At the PET-OMAD-S (machine-learned potential) level, triclinic Be3ZnCd2S4Se2 (P1) shows a formation energy per atom of -0.82 eV per atom. At the AM05 level, orthorhombic IrRu (Pmmn) shows a calculated electronic band gap of 0.00 eV.